DFT results

1. the reaction Rh(CH2CHCH2)(CO)2(g) + 1/2 H2(g) → Rh(s) + CH3CHCH2(g) + 2 CO(g): ωB97M-V with measured sublimation enthalpies (remark: this method missed its lab check) heat of reaction at 298 K (ΔH) -0.48 eV
2. reaction MoCl4(g) + Si3H8(g) → MoSi2(s) + SiCl4(g) + 4 H2(g): CCSD(T) with measured sublimation enthalpies and rev-vdW-DF2's formation energy of the solid heat of reaction at 298 K (ΔH) -6.02 eV
3. the reaction Ru(cod)(CO)3(g) + 4 N2H4(g) → Ru(s) + 8 HCN(g) + 3 CO(g) + 10 H2(g), cod: 1,5-cyclooctadiene: ωB97M-V with measured sublimation enthalpies (remark: this method missed its lab check) heat of reaction at 298 K (ΔH) 8.11 eV
4. the reaction NiCl2(g) → Ni(s) + Cl2(g): ωB97M-V with measured sublimation enthalpies (remark: this method missed its lab check) heat of reaction at 298 K (ΔH) 0.69 eV
5. reaction 1/2 [RhCl(CO)2]2(g) + 2 SiH2I2(g) → RhSi(s) + SiI4(g) + 2 CO(g) + 3/2 H2(g) + HCl(g): ωB97M-V with measured sublimation enthalpies and rev-vdW-DF2's formation energy of the solid (remark: this method missed its lab check) heat of reaction at 298 K (ΔH) -1.17 eV
6. reaction [CoCl2]2(g) + 2 SiH2Cl2(g) → Co2Si(s) + SiCl4(g) + 4 HCl(g): ωB97M(2) with measured sublimation enthalpies and rev-vdW-DF2's formation energy of the solid (remark: the same calculation in ωB97M-V missed its lab check) heat of reaction at 298 K (ΔH) -1.85 eV
7. reaction Ir(CH2CHCH2)3(g) + 3/2 H2(g) → Ir(s) + 9/2 C2H4(g): ωB97M-V with measured sublimation enthalpies (remark: this method missed its lab check) heat of reaction at 298 K (ΔH) -0.17 eV
8. reaction TiBr4(g) + 7/3 [AlI3]2(g) + 7/2 H2(g) → TiAl(s) + 1/6 AlBr3(g) + 7/2 AlBrI2(g) + 7 HI(g): CCSD(T) with measured sublimation enthalpies and rev-vdW-DF2's formation energy of the solid heat of reaction at 298 K (ΔH) 8.49 eV
9. reaction 2 NiCp2(g) + 2 SiHCl3(g) + 2 H2(g) → Ni2Si(s) + SiCl4(g) + 4 CpH(g) + 2 HCl(g): CCSD(T) with measured sublimation enthalpies and rev-vdW-DF2's formation energy of the solid heat of reaction at 298 K (ΔH) -0.51 eV
10. reaction Pt(PF3)4(g) + 2 SiH3Cl(g) → PtSi(s) + 4 PF3(g) + SiCl2(g) + 3 H2(g): ωB97M(2) with measured sublimation enthalpies and rev-vdW-DF2's formation energy of the solid (remark: the same calculation in ωB97M-V missed its lab check) heat of reaction at 298 K (ΔH) 1.88 eV
11. reaction MoOCl4(g) + 2 H2O(g) → Mo(s) + 3/2 O2(g) + 4 HCl(g): ωB97M(2) with measured sublimation enthalpies (remark: the same calculation in ωB97M-V missed its lab check) heat of reaction at 298 K (ΔH) 6.97 eV
12. reaction ScCp3(g) + 63/5 Al(CH3)2Cl(g) → Al3Sc(s) + 33/10 AlCp(g) + 63/10 Al(CH3)Cl2(g) + 3/2 H2(g) + 87/5 CH3(g): ωB97M(2) with measured sublimation enthalpies and rev-vdW-DF2's formation energy of the solid (remark: the same calculation in ωB97M-V missed its lab check) heat of reaction at 298 K (ΔH) 36.11 eV
13. reaction Co(CH2CHCH2)(CO)3(g) + 2 SiH3N(CH3)2(g) → CoSi2(s) + 2 CH3NCH2(g) + 3/2 C2H2(g) + 3 CO(g) + 5 H2(g): ωB97M(2) with measured sublimation enthalpies and rev-vdW-DF2's formation energy of the solid (remark: the same calculation in ωB97M-V missed its lab check) heat of reaction at 298 K (ΔH) 7.85 eV
14. reaction Ta(CH3)3Cl2(g) + 2 SiH3N(CH3)2(g) → TaSi2(s) + 2 CH3NCH2(g) + 3/2 H2(g) + 3 CH4(g) + 2 HCl(g): ωB97M-V with measured sublimation enthalpies and rev-vdW-DF2's formation energy of the solid (remark: this method missed its lab check) heat of reaction at 298 K (ΔH) 0.02 eV
15. reaction Ni(iPr-dad)2(g) + 4 SiH3Cl(g) → NiSi2(s) + 4 CH3C(CH2)NH2(g) + 2 SiCl2(g) + 2 C2H4(g) + 4 H2(g), iPr-dad: 1,4-diisopropyl-1,4-diazabutadiene: ωB97M(2) with measured sublimation enthalpies and rev-vdW-DF2's formation energy of the solid (remark: the same calculation in ωB97M-V missed its lab check) heat of reaction at 298 K (ΔH) 3.28 eV
16. reaction 2 Ru(chd)(CO)3(g) + 3 SiH4(g) → Ru2Si3(s) + 2 C6H6(g) + 6 CO(g) + 8 H2(g), chd: 1,3-cyclohexadiene: CCSD(T) with measured sublimation enthalpies and rev-vdW-DF2's formation energy of the solid heat of reaction at 298 K (ΔH) -0.72 eV